Simulation summary

compound & space group & functional & average volume per atom [Å^3/atom] \\
\hline
MnPd4Al5 & P4/mmm & PET-OMat-S (machine-learned potential) & 14.3 \\
monoclinic BiSb3S2Te4 & Pm, monoclinic & PET-OMat-S+D3(BJ) (machine-learned potential) & 29.6 \\
monoclinic intermetallic Ag7Cu2 & C2/m, monoclinic & HISS & 16.5 \\
BaLaZr2N5 & P4/mmm & r2SCAN & 16.3 \\